Simulation summary

| Crystal | Symmetry | System | Theory | Remark | Result |
|---|---|---|---|---|---|
| monoclinic RhCo | C2/m, #12 | - | DFT-PBEsol | - | near-Fermi-level density of states (DOS, window half-width ≈ 0.2 eV) 1.642 states/eV per atom; mean magnitude of the group velocity on the Fermi surface 2.720 10⁵ m/s; electron spin polarization in an energy window around E_F 1.08 %; largest atomic spin magnetic moment 1.486 μB |
| ytterbium trialuminide | - | (311) surface slab, roughly 8 Å in thickness, outermost Al sites occupied by In | MS-PBEl | - | near-Fermi-level density of states (DOS, window half-width ≈ 0.2 eV) 0.434 states/eV per atom |
| monoclinic Ca2Ag3In2 | C2/m, #12 | - | SCAN+rVV10 | - | near-Fermi-level density of states (DOS, window half-width ≈ 0.2 eV) 0.490 states/eV per atom |
| Nb2WTiO8 | Cmmm | (100) surface, 6.8 Å film | DFT-PBEsol | - | near-Fermi-level density of states (DOS, window half-width ≈ 0.2 eV) 0.501 states/eV per atom |
| (11-20) hexagonal Ru2Co surface | P-6m2, #187 | film thickness 5.3 Å | DFT-PBEsol | - | near-Fermi-level density of states (DOS, window half-width ≈ 0.2 eV) 1.506 states/eV per atom; electron spin polarization in an energy window around E_F -7.95 %; largest atomic spin magnetic moment 1.638 μB |
| (110) monoclinic Pd8Zn2Sb surface | C2/m, #12 | film thickness 11.6 Å | optPBE-vdW | - | near-Fermi-level density of states (DOS, window half-width ≈ 0.2 eV) 0.499 states/eV per atom |
| (110) tetragonal Ti4TaCo5 surface | P4/mmm, #123 | film thickness 8.2 Å | DFT-r2SCAN | doubtful | near-Fermi-level density of states (DOS, window half-width ≈ 0.2 eV) 0.638 states/eV per atom; electron spin polarization in an energy window around E_F 28.41 %; largest atomic spin magnetic moment 1.518 μB |
| Ag3Sn | Imm2 | (100) surface, 9.4 Å film | DFT-r2SCAN | doubtful | near-Fermi-level density of states (DOS, window half-width ≈ 0.2 eV) 0.436 states/eV per atom |
| (100) orthorhombic Mg5Sb surface | Cmmm, #65 | film thickness 4.4 Å | PBEsol+D3(BJ) | - | near-Fermi-level density of states (DOS, window half-width ≈ 0.2 eV) 0.550 states/eV per atom |
| monoclinic ordered InAs0.5Sb0.5 | C2/m, #12 | - | MS-PBEl | - | near-Fermi-level density of states (DOS, window half-width ≈ 0.2 eV) 0.535 states/eV per atom |
| (110) tetragonal VMoFe2 surface | P4/mmm, #123 | film thickness 5.8 Å | DFT-r2SCAN | doubtful | near-Fermi-level density of states (DOS, window half-width ≈ 0.2 eV) 0.910 states/eV per atom; electron spin polarization in an energy window around E_F -11.18 %; largest atomic spin magnetic moment 2.587 μB |
| Pd8In | I4/mmm | (110) surface, 5.9 Å film | DFT-HSE06 | - | near-Fermi-level density of states (DOS, window half-width ≈ 0.2 eV) 0.611 states/eV per atom |
| RhNi3 | - | (100) surface slab, thickness ≈ 8 Å, indexed as {0001} in the underlying hexagonal cell, Fe substituted for the outermost Ni | DFT-r2SCAN | - | near-Fermi-level density of states (DOS, window half-width ≈ 0.2 eV) 0.829 states/eV per atom; electron spin polarization in an energy window around E_F -61.09 %; largest atomic spin magnetic moment 3.086 μB |
| (100) monoclinic ScSeS surface | P21, #4 | film thickness 11.0 Å | DFT-PBEsol | doubtful: the cell's symmetry or starting geometry may have kept it from a lower structure | near-Fermi-level density of states (DOS, window half-width ≈ 0.2 eV) 0.073 states/eV per atom |
| (100) orthorhombic TiAl2 surface | Pmmn, #59 | film thickness 7.7 Å | DFT (LDA) | - | near-Fermi-level density of states (DOS, window half-width ≈ 0.2 eV) 0.920 states/eV per atom |
| TaSn | P213 | (001) surface, 10.8 Å film | HSE03 | - | near-Fermi-level density of states (DOS, window half-width ≈ 0.2 eV) 0.387 states/eV per atom |